DFT results

At the PET-OMat-S (machine-learned potential) level, Ni2BiSb in Amm2 shows a B0 of 93 GPa. At the DFT (LDA) level, Cr4BC in P4/nbm (1 + 1 superlattice) shows a calculated band gap of 0.0 eV. According to PET-OMAD-S (machine-learned potential), Hf4 N2 Ti1 Zr1 in Cmmm (periodic 2/2 multilayer) has an atomic volume of 17 A^3/atom. At the r2SCAN+rVV10 level, Ge1 Po1 S1 in P21/m shows a calculated band gap of 0.0 eV. At the DFT (r2SCAN) level, ScZrN2 in P4/mmm shows a near-Fermi-level density of states (DOS, window half-width ≈ 0.4 eV) of 0.220 states/eV per atom. According to GLLB-SC, O1 Pb1 in Pmn21 has a hole effective mass (harmonic mean over directions) of 2.198 m_e. According to HSE06+D3, a two-dimensional crystal of Br1 Lu1 O1 (parallel bilayer, Br-on-Lu stacking) has a calculated band gap of 5.2 eV. At the DFT (r2SCAN) level, Ag1 Au8 Cu1 In2 in Pmmm (periodic 1/1 multilayer) shows a density of 15.43 g/cm³, an average distance from each atom to its closest neighbor of 2.833 Å, an a-axis lattice constant of 4.825 Å, a lattice parameter b of 4.831 Å, a cell parameter along the c axis of 9.125 Å and an average bond length from Ag to its 10 closest atoms of 2.916 Å. According to DFT (PBEsol), Ga1 Ni2 Si1 Sr1 in P4/nmm has an atomic volume of 16 A^3/atom. At the DFT (LDA) level, Co1 Pt1 Ru1 V1 in Pmmm shows a near-Fermi-level density of states (DOS, window half-width ≈ 0.4 eV) of 0.888 states/eV per atom. At the MS0 level, CdO in Fm-3m shows a near-Fermi-level density of states (DOS, window half-width ≈ 0.4 eV) of 0.239 states/eV per atom. According to PET-OMat-S (machine-learned potential), HfTi6In in P-6m2 has a formation energy of 0.0 eV/atom. At the rev-vdW-DF2 level, a two-dimensional crystal of Ga1 Se1 shows an electron affinity (EA) of 4.3 eV. According to r2SCAN-L, InSn in P4/nmm (2 + 2 superlattice) has an atomic volume of 27 A^3/atom. According to MACE-MPA-0 (machine-learned potential), B4 Nb1 W1 in R3m (periodic 1/1 multilayer) has a formation energy of -0.5 eV/atom. At the HISS level, C15 LaOs2 in Fd-3m shows a near-Fermi-level density of states (DOS, window half-width ≈ 0.4 eV) of 0.768 states/eV per atom. At the PET-OMAD-S (machine-learned potential) level, Al1 In1 K2 Sb2 in Cm (periodic 1/1 multilayer) shows an atomic volume of 34 A^3/atom. At the v2-sregTM level, Ag4 Ba1 Ca1 in Pmmm (periodic 1/1 multilayer) shows a near-Fermi-level density of states (DOS, window half-width ≈ 0.4 eV) of 0.415 states/eV per atom. According to HSE12, HfAuIn in F-43m has an electron effective mass of 0.31 m_e. At the hybrid DFT (HSE06) level, Al2 S1 Se1 Te1 in Cc shows an a-axis lattice constant of 10.38 Å, a lattice parameter b of 9.833 Å, a cell parameter along the c axis of 7.249 Å, a density of 3.372 g/cm³, an average distance from each atom to its closest neighbor of 2.371 Å and an angle between the a and c axes of the conventional cell of 128.8 deg. According to DFT (r2SCAN), N2 Ti1 V1 in P-3m1 (periodic 3/3 multilayer) has an atomic volume of 9 A^3/atom. According to PET-OMAD-S (machine-learned potential), Ag1 Hf4 Hg1 N2 in P-6m2 (periodic 1/1 multilayer) has a formation energy of -1.1 eV/atom. According to DFT (r2SCAN), Au1 Cu1 La2 Pt2 Zn4 in P21/m (periodic 2/2 multilayer) has an atomic volume of 19 A^3/atom. According to hybrid DFT (HSE06), Cd2 Hg1 Mg1 Se4 in P2221 (periodic 2/2 multilayer) has an electron effective mass of 0.12 m_e.